Task: estimate the DFT-PBEsol result for orthorhombic B1 Pd2 in Pnnm.
Answer: net magnetic moment μ 0.00 μB/atom

Task: estimate the hybrid DFT (HSE06) result for monoclinic Cu1 Rb1 Te2 in P21/c.
Answer: theoretical minimum vertical gap between the valence and conduction bands 1.27 eV